Calculated properties

Cs<sub>2</sub>HgTeS in Pmc2<sub>1</sub>, #26 by PBE+D3(BJ) (remark: doubtful: it includes the strain energy of another functional's geometry) → Cs<sub>2</sub>HgS<sub>2</sub>–Cs<sub>2</sub>HgTe<sub>2</sub> mixing energy (Pbam endmembers as reference) 12.66 meV per atom